Calculated properties

r2SCAN+SOC run on Mg3Au2Zn4 [C2/m] finished: density of states within about 0.2 eV of the Fermi level = 0.312 states/eV per atom
PBEsol run on Pd4Au3, (001) film, about 10 Å thick ({110} on the underlying cubic axes) finished: density of states within about 0.2 eV of the Fermi level = 1.220 states/eV per atom